{"formula": "beta-Si3N4", "sg": "P63/m", "case": "Y on Si's site, charge -2, spin 1/2, about Cs symmetry, nucleus: Si with 4 N at 1.65 to 1.81 Å, 2.9 Å from the atom with the most spin, mean of 2 alike", "xc": "HSE", "remark": "this charge is never the stable one", "Voronoi spin population of the atom [electrons]": 0.161, "atomic s spin population ρs (PAW sphere) [electrons]": 0.002, "PAW-sphere p spin population of the atom [electrons]": 0.029, "d contribution to the site's PAW-sphere spin magnetisation [electrons]": 0.025}
{"formula": "amorphous InGaZnO4 (cooled at 3 K/ps)", "case": "In atom (bonded to 6 O at 2.06 to 2.33 Å), defect-free, quenched sample 4", "xc": "r2SCAN with semicore states", "remark": "such values missed their lab check, which had only other elements; a learned potential made the glass; the sign means little, as η is near 1", "¹¹⁵In quadrupole coupling C_Q (eQV_zz/h) [MHz]": -239}
{"formula": "freestanding (011)-oriented HfO2 thin film 8 cation layers thick, cut from the ferroelectric orthorhombic Pca2_1 phase", "case": "c as the polar axis, uptake of 4 H2O per surface in a 37 Å² cell", "xc": "r2SCAN+rVV10", "remark": "not checked against measurements", "mean metal–OH distance for OH bonded to 3 metal atoms at the positive polar face [Å]": 2.24, "average net Bader charge of 3-fold cation-coordinated OH at the positive polar surface [e]": -0.68, "mean Bader charge of H2O bound to no cations (at the polarization's positive face) [e]": 0.00, "average M–H2O bond length for H2O attached to 1 metal center at the P+ surface [Å]": 2.31, "mean net charge from Bader analysis of H2O with 1 cation neighbour on the polarisation's positive face [e]": 0.00}
{"formula": "W(110) clean surface", "case": "reaction F* + BF2* → BF3 (ligand's removal by a reducing agent's fragment; following BF3 → BF2* + F*; the grafted B is bonded to two W of the surface), lateral cell area of 1.13 nm²", "xc": "transition-state theory on RPBE//r2SCAN+rVV10", "remark": "not checked against measurements; the products lie above the transition state", "log k (base 10, s⁻¹), 100 °C": 10.3, "log k (base 10, s⁻¹), 200 °C": 10.7, "log k (base 10, s⁻¹), 300 °C": 11.1, "log k (base 10, s⁻¹), 400 °C": 11.3}
{"formula": "clean Ir(111) surface", "case": "reaction MoO2Cl2 → MoO2Cl* + Cl*, lateral cell area 1.02 nm², under 10 Pa of gas", "xc": "transition-state theory on r2SCAN+rVV10", "remark": "this method missed its lab check on sticking probabilities; a higher saddle may lie on the way; the adsorbed molecule has a nearly broken bond; the product can fall back, so it assumes a further step that takes 1 s", "log10 of net reaction events per site per second at 150 °C, disregarding competing reactions": 3.7, "log10 of net reaction events per site per second at 250 °C, disregarding competing reactions": 3.2, "log10 of net reaction events per site per second at 350 °C, disregarding competing reactions": 2.8, "log10 of net reaction events per site per second at 450 °C, disregarding competing reactions": 2.4}
{"formula": "gas-phase dissociative ionization e⁻ + SiCl(NMe2)3 → Si(NMe2)3⁺ + Cl + 2 e⁻", "xc": "r2SCAN-D4//ωB97X-D3(BJ)", "remark": "not checked against measurements", "thermochemical threshold at 0 K [eV]": 9.96}
{"formula": "bare Mo(110)", "case": "Mo(CO)6 adsorbed on a full inhibitor layer of pyrrole (bound by pyrrole → C4H4N* + ½ H2; 4.6 per nm²), 1.54 nm² cell", "xc": "r2SCAN+rVV10", "shortest distance from the molecule's O to an inhibitor's H [Å]": 2.42, "precursor Mo height above the top non-hydrogen atom of the undisturbed layer [Å]": 2.2, "Q_Bader(adsorbate) [e]": -0.04}
{"formula": "hydroxylated α-cristobalite SiO2(101) (single silanols, 4.9 OH/nm²)", "case": "band of the O-H stretch of hydrogen-bonded OH bonded to Si (the higher in wavenumber of 2 such; one mode per cell) at the reacting site after the step O-H* + SiPh(OMe)3 → O-SiPh(OMe)2* + MeOH, A_cell = 1.6 nm²", "xc": "r2SCAN+rVV10", "remark": "not checked against measurements; the product may have lower forms", "IIR per cell (E ⊥ surface) [km/mol]": 140}
{"formula": "a free-standing (110) film of 10 cation layers cut from zinc blende (F-43m) GaN", "case": "indexed on a 4.5 × 4.5 × 4.5 Å cell, bare", "xc": "r2SCAN+rVV10", "remark": "not checked against measurements", "surface energy (mean of both faces) [J/m²]": 2.26, "relative energy (bulk P63mc wurtzite taken as zero) [meV per cation]": 417.4, "energy of the crystal that it was cut from relative to the bulk wurtzite (P63mc) phase [meV per cation]": 13.6, "unsigned vacuum potential jump ΔV_vac between opposite faces [eV]": 0.00}
{"formula": "hydrogen-passivated Si(100)-2×1 surface with one H bonded to each dimer Si atom", "case": "reaction Si-H* + SiHCl3 → Si-Cl* + SiH2Cl2 (ligand's swap with surface hydrogen), lateral cell size 1.18 nm²", "xc": "HSE06-D3(BJ)//r2SCAN+rVV10", "remark": "its k-points omit Γ, so the gap may be too wide", "theoretical energy gap of the unreacted thin slab including surface states [eV]": 2.12, "highest occupied orbital energy E_HOMO of the unreacted slab (vacuum level at zero) [eV]": -5.50, "vacuum-referenced LUMO level of the slab prior to the reaction [eV]": -3.38, "theoretical HOMO–LUMO gap of the thin slab at the TS (including surface states) [eV]": 1.99, "theoretical post-reaction bandgap of the thin slab with surface states included and any volatile product desorbed [eV]": 2.10, "top of the slab's occupied states referenced to vacuum after the step once any gaseous product has left [eV]": -5.72}
{"formula": "amorphous In-Zn oxide (In:Zn = 1:3)", "case": "O atom (bonded to 4 Zn; 3.33 Å from the defect) at an O vacancy (charge 0; the missing O was bonded to 1 In and 3 Zn; nearest metals Zn at 1.4 Å, Zn at 1.8 Å, In at 2.0 Å, Zn at 2.5 Å and Zn at 3.1 Å)", "xc": "HSE06 on r2SCAN geometries", "remark": "such values missed their lab check; a learned potential made the glass; the structure isn't a minimum in HSE06", "¹⁷O C_Q [MHz]": -2.34}
{"formula": "ordered Hf0.5Zr0.5O2", "sg": "Cmmm, no. 65", "case": "interstitial W atom (W_i)", "xc": "r2SCAN with HSE06 band edges", "remark": "a lower state may be missing; spin-orbit coupling matters here, and is left out; less sure for a partly filled d or f shell; an unsure finite-size correction; a charge may not be stable; the host's gap may be too narrow", "transition level (6+/5+) above Ev [eV]": 2.27, "transition level (6+/5+) below Ec [eV]": 3.03, "transition level (5+/4+) above Ev [eV]": 2.45, "transition level (5+/4+) below Ec [eV]": 2.85}
{"formula": "NiAl (nickel monoaluminide)", "sg": "Pm-3m, no. 221", "case": "vacancy-assisted Au migration, on the Ni sublattice, in a pair with one Ni vacancy", "xc": "optB86b-vdW on r2SCAN geometries", "remark": "not checked against measurements", "impurity–vacancy binding energy (positive if attractive) [eV]": 0.09}
{"formula": "AlH3⁺ + C2H4 + 2e⁻ channel in electron ionization of gas-phase AlH3(C2H4)", "xc": "B2GP-PLYP-D3(BJ)//ωB97X-D3(BJ)", "remark": "not checked against measurements", "thermochemical threshold at 0 K [eV]": 10.72}
{"formula": "the gas-phase dissociation SiMe3(OPh)⁺ → SiMe2(OPh)⁺ + CH3", "xc": "ωB97M-V//ωB97X-D3(BJ)", "remark": "not checked against measurements", "dissociation energy at 0 K [eV]": 2.13}
{"formula": "freestanding (101)-oriented ZrO2 thin film 8 cation layers thick, cut from the ferroelectric orthorhombic Pca2_1 phase", "case": "c as the polar axis, uptake of 3 HF per surface in a 37 Å² cell", "xc": "one-shot HSE06 on r2SCAN+rVV10 orbitals and geometries", "remark": "this method missed its lab check; it may have no barrier to the lower form; sensitive to the arrangement of H; only metastable; the k-mesh can miss a band edge", "ionisation energy I from bulk Ev at the surface with positive bound charge [eV]": 6.51, "ionisation energy from the bulk band edge (polarisation's negative face) [eV]": 8.72}